Calculated properties

1. α-N$_{4}$Si$_{3}$, K incorporated on the Si sublattice (K$_{\mathrm{Si}}$), at the 6c position, 4 × N at ⟨d⟩ = 1.74 Å: G0W0 from r2SCAN + r2SCAN relaxation energies (remark: an unsure finite-size correction; the host's gap may be too narrow; not converged with the cell's size; not checked against measurements) transition level ε(2−/3−) measured from the VBM 3.68 eV
2. HfSiO4 [I41/amd], Y on Hf's site: r2SCAN with HSE06 band edges + a polaron self-interaction correction (remark: less sure for a partly filled d or f shell; the host's gap may be too narrow; this method missed its lab check) transition level ε(0/−) measured from the VBM 0.86 eV, transition level ε(0/−) measured down from the CBM 6.38 eV